{"compound": "dissociative ionization of gaseous BBr2(SH) into BBr(SH) + Br⁺ + 2 e⁻ by electron impact", "method": "B2GP-PLYP-D3(BJ)//ωB97X-D3(BJ)", "remark": "not checked against measurements", "0 K thermochemical limit for the reaction [eV]": 15.86}
{"compound": "CO⁺ + RuH + 2e⁻ fragmentation channel of gas-phase RuH(CO) under electron impact", "method": "PBE0-D3(BJ)//ωB97X-D3(BJ)", "remark": "not checked against measurements", "0 K thermochemical limit for the reaction [eV]": 16.24}
{"compound": "the gas-phase dissociative ionization e⁻ + SbBr → Sb + Br⁺ + 2 e⁻", "method": "B2GP-PLYP-D3(BJ)//ωB97X-D3(BJ)", "remark": "not checked against measurements", "0 K thermochemical limit for the reaction [eV]": 14.28}
{"compound": "electron-attachment-induced NH2 loss from gas-phase AsH2(NH2) giving AsH2⁻", "method": "CCSD(T)//ωB97X-D3(BJ)", "remark": "not checked against measurements", "0 K thermochemical limit for the reaction [eV]": 1.46}
{"compound": "dissociative ionization of gaseous RuS by electron impact to form Ru⁺ + S + 2 e⁻", "method": "ωB97M-V//ωB97X-D3(BJ)", "remark": "not checked against measurements; unsure, as CCSD(T) disagrees; includes a large, rough spin-orbit shift; an atom's spin-orbit lowering may be too small", "0 K thermochemical limit for the reaction [eV]": 10.81}
{"compound": "gas-phase dissociative electron attachment e⁻ + SiMe2Ph → SiMePh⁻ + CH3", "method": "r²SCAN-D4//ωB97X-D3(BJ)", "remark": "not checked against measurements", "0 K thermochemical limit for the reaction [eV]": 1.63}
{"compound": "dissociative ionization of gaseous PbOF into PbO + F⁺ + 2 e⁻ by electron impact", "method": "ωB97M-V//ωB97X-D3(BJ)", "remark": "not checked against measurements; unsure, as CCSD(T) disagrees", "0 K thermochemical limit for the reaction [eV]": 20.38}
{"compound": "gas-phase dissociative electron attachment e⁻ + CrMe → Cr⁻ + CH3", "method": "PBE0-D3(BJ)//ωB97X-D3(BJ)", "remark": "not checked against measurements", "0 K thermochemical limit for the reaction [eV]": 1.55}
{"compound": "gas-phase dissociative ionization e⁻ + TiCl3(acac) → TiCl3 + acac⁺ (rearranged) + 2 e⁻", "system": "acac: acetylacetonato", "method": "r²SCAN-D4//ωB97X-D3(BJ)", "remark": "not checked against measurements", "0 K thermochemical limit for the reaction [eV]": 12.49}
{"compound": "gas-phase dissociative ionization e⁻ + SiMe3(NEt2) → SiMe3 + NEt2⁺ (rearranged) + 2 e⁻", "method": "r²SCAN-D4//ωB97X-D3(BJ)", "remark": "not checked against measurements", "0 K thermochemical limit for the reaction [eV]": 8.91}
{"compound": "the gas-phase dissociative electron attachment e⁻ + IrCp(C2Me2) → Ir(C2Me2)⁻ + Cp", "system": "C2Me2: 2-butyne", "method": "PBE0-D3(BJ)//ωB97X-D3(BJ)", "remark": "not checked against measurements; a ground state's spin is unsure", "0 K thermochemical limit for the reaction [eV]": 4.21}
{"compound": "dissociative electron capture by As(OH)3 in the gas phase giving As(OH)2 + OH⁻", "method": "ωB97M-V//ωB97X-D3(BJ)", "remark": "not checked against measurements", "0 K thermochemical limit for the reaction [eV]": 2.19}
{"compound": "reaction VO(NH2)2(g) + e⁻ → V(NH2)2(g) + O⁻(g)", "method": "ωB97M-V//ωB97X-D3(BJ)", "remark": "not checked against measurements; unsure, as CCSD(T) disagrees", "0 K thermochemical limit for the reaction [eV]": 4.91}
{"compound": "gas-phase electron–SF3 collision process yielding the SF2⁺ fragment ion, a neutral F atom and 2 free electrons", "method": "CCSD(T)//ωB97X-D3(BJ)", "remark": "not checked against measurements", "0 K thermochemical limit for the reaction [eV]": 12.37}
{"compound": "reaction SnOBr2(g) + e⁻ → SnOBr(g) + Br⁻(g)", "method": "r²SCAN-D4//ωB97X-D3(BJ)", "remark": "not checked against measurements", "0 K thermochemical limit for the reaction [eV]": -0.92}
{"compound": "reaction Co(O)H2(g) + e⁻ → CoH2(g) + O⁻(g)", "method": "PBE0-D3(BJ)//ωB97X-D3(BJ)", "remark": "not checked against measurements; the double hybrid and the other functionals disagree; a species has a lower, rearranged form; the neutral has a lower form", "0 K thermochemical limit for the reaction [eV]": 1.39}
{"compound": "the gas-phase ion-pair formation e⁻ + AlMe(SiMe3) → Al(SiMe3)⁺ + CH3⁻ + e⁻", "method": "r²SCAN-D4//ωB97X-D3(BJ)", "remark": "not checked against measurements", "0 K thermochemical limit for the reaction [eV]": 8.82}
{"compound": "dissociative ionization of gaseous FeOF into FeO + F⁺ + 2 e⁻ by electron impact", "method": "ωB97M-V//ωB97X-D3(BJ)", "remark": "not checked against measurements; a ground state's spin is unsure", "0 K thermochemical limit for the reaction [eV]": 22.35}
{"compound": "the gas-phase ion-pair formation e⁻ + ZrCl3(dmp) → ZrCl3⁻ + dmp⁺ (rearranged) + e⁻", "system": "dmp: 3-dimethylaminopropyl", "method": "PBE0-D3(BJ)//ωB97X-D3(BJ)", "remark": "not checked against measurements; a ground state's spin is unsure", "0 K thermochemical limit for the reaction [eV]": 7.39}
{"compound": "gas-phase dissociative electron attachment e⁻ + SiF2(OtBu) → SiF(OtBu) + F⁻", "method": "PBE0-D3(BJ)//ωB97X-D3(BJ)", "remark": "not checked against measurements", "0 K thermochemical limit for the reaction [eV]": 1.32}
{"compound": "gas-phase dissociative electron attachment e⁻ + TaF5(py) → TaF4(py)⁻ + F", "system": "py: pyridine", "method": "B2GP-PLYP-D3(BJ)//ωB97X-D3(BJ)", "remark": "not checked against measurements; a ground state's spin is unsure", "0 K thermochemical limit for the reaction [eV]": 5.39}
{"compound": "reaction Hf(O)H(g) + e⁻ → HfO(g) + H⁻(g)", "method": "CCSD(T)//ωB97X-D3(BJ)", "remark": "not checked against measurements", "0 K thermochemical limit for the reaction [eV]": 1.36}
{"compound": "SH⁺ + TiH3 + 2e⁻ fragmentation channel of gas-phase TiH3(SH) under electron impact", "method": "r²SCAN-D4//ωB97X-D3(BJ)", "remark": "not checked against measurements", "0 K thermochemical limit for the reaction [eV]": 13.82}
{"compound": "dissociative electron attachment to gas-phase AlOCl2 yielding AlCl2⁻ + O", "method": "PBE0-D3(BJ)//ωB97X-D3(BJ)", "remark": "not checked against measurements", "0 K thermochemical limit for the reaction [eV]": 2.19}
{"compound": "gas-phase ion-pair formation e⁻ + GeH2(OH) → GeH2⁺ (as loosely held pieces) + OH⁻ + e⁻", "method": "ωB97M-V//ωB97X-D3(BJ)", "remark": "not checked against measurements", "0 K thermochemical limit for the reaction [eV]": 10.11}
{"compound": "the gas-phase ion-pair formation e⁻ + TMCTS → C4H15O4Si4⁺ (SMILES C[Si]1O[SiH](C)O[SiH](C)O[SiH](C)O1) + H⁻ + e⁻", "system": "parent molecule: 2,4,6,8-tetramethylcyclotetrasiloxane", "method": "PBE0-D3(BJ)//ωB97X-D3(BJ)", "remark": "not checked against measurements", "0 K thermochemical limit for the reaction [eV]": 9.07}
{"compound": "gas-phase dissociative ionization e⁻ + IrCp(chd) → IrCp + chd⁺ + 2 e⁻", "system": "chd: 1,3-cyclohexadiene", "method": "ωB97M-V//ωB97X-D3(BJ)", "remark": "not checked against measurements", "0 K thermochemical limit for the reaction [eV]": 12.68}
{"compound": "the gas-phase dissociative electron attachment e⁻ + AlCl3(AsH3) → AlCl2(AsH3) + Cl⁻", "method": "CCSD(T)//ωB97X-D3(BJ)", "remark": "not checked against measurements", "0 K thermochemical limit for the reaction [eV]": 1.66}
{"compound": "the gas-phase dissociative ionization e⁻ + CI → C⁺ + I + 2 e⁻", "method": "ωB97M-V//ωB97X-D3(BJ)", "remark": "not checked against measurements", "0 K thermochemical limit for the reaction [eV]": 13.86}
{"compound": "gas-phase electron–NiHF collision process yielding the NiH⁺ fragment ion, a neutral F atom and 2 free electrons", "method": "B2GP-PLYP-D3(BJ)//ωB97X-D3(BJ)", "remark": "not checked against measurements", "0 K thermochemical limit for the reaction [eV]": 12.89}
{"compound": "H⁻ formation from gaseous AsH2Br by electron-induced ion-pair dissociation, leaving AsHBr⁺", "method": "B2GP-PLYP-D3(BJ)//ωB97X-D3(BJ)", "remark": "not checked against measurements", "0 K thermochemical limit for the reaction [eV]": 11.05}
{"compound": "gas-phase dissociative electron attachment e⁻ + iPrNH2 → iPr⁻ + NH2", "system": "parent molecule: isopropylamine", "method": "CCSD(T)//ωB97X-D3(BJ)", "remark": "not checked against measurements", "0 K thermochemical limit for the reaction [eV]": 3.83}